## CoFeMn$_{14}$ (P4/mmm, #123)
r2SCAN results
magnetic moment: 0.61 Bohr magnetons per atom

## AcCl$_6$KMn (P-31c, #163)
r²SCAN+U+rVV10 results
magnetic moment: 0.00 Bohr magnetons per atom

## Sr3Cu2Ga2 (Pbcm)
r2SCAN results
magnetic moment: 0.03 Bohr magnetons per atom

## CaLaMnSnO6 (P1)
r²SCAN+U results
magnetic moment: 0.40 Bohr magnetons per atom

## Na2SrPuF8 (I-4m2)
r2SCAN results
magnetic moment: 0.33 Bohr magnetons per atom

## Al$_2$Fe$_2$Ir$_2$MnTi (C2, #5)
r2SCAN results
magnetic moment: 0.00 Bohr magnetons per atom

## Na4Sc3VO8 (R-3m)
r²SCAN+U results
magnetic moment: 0.00 Bohr magnetons per atom

## As$_6$Cu$_7$O$_{24}$Pb$_2$ (P-1, #2)
r2SCAN results
magnetic moment: 0.03 Bohr magnetons per atom

## Mn2OF3 (C2/m)
r²SCAN+U results
magnetic moment: 1.17 Bohr magnetons per atom

## Cl$_6$Ti$_2$V (C2/m, #12)
r²SCAN+U+rVV10 results
magnetic moment: 0.00 Bohr magnetons per atom

## MgO$_6$Pt$_2$ (P-31m, #162)
r2SCAN results
magnetic moment: 0.22 Bohr magnetons per atom

## Ba2Cu2Al (R-3m)
r²SCAN+rVV10 results
magnetic moment: 0.07 Bohr magnetons per atom